DFT results

Calculations on the reaction Al-O + H2 → Al-H + H-O of one molecule with one Al-O bond in HfAl2O5 glass (at one 1.66 Å bond picked for a low transition state, with the attacked Al bonded to 4 O, and the leaving O to 2 Al at an angle of 139° to the bond) with r2SCAN+rVV10 (remark: a learned potential made the glass; other bonds change too) yield a ZPE correction to the energy of the reactant complex (relative to the isolated molecule and pristine glass) of 0.17 eV.
Calculations on the H-transfer step from adsorbed CHC(O)O to the Ir(100) surface, CHC(O)O* → CC(O)O* + H* with rev-vdW-DF2 (remark: this method missed its lab check) yield an intrinsic activation energy of the surface step, from the adsorbed reactant of 1.05 eV.